Calculated properties

crystal & symmetry & system & method & result \\
\hline
SiBi₄Te₇ & P-3m1 & pressure: 4 GPa & r²SCAN+rVV10 & lattice parameter along the a axis 4.241 Å; lattice parameter c 23.36 Å; D_calc 8.019 g/cc; ⟨d_NN⟩ 2.998 Å; shortest Si–neighbor distance in the first coordination shell 2.882 Å; longest Si bond length in the first coordination shell 2.882 Å \\
CuInSbS₄ & Imma & - & SevenNet-0 (machine-learned potential) & volume 22.0 Å³/atom \\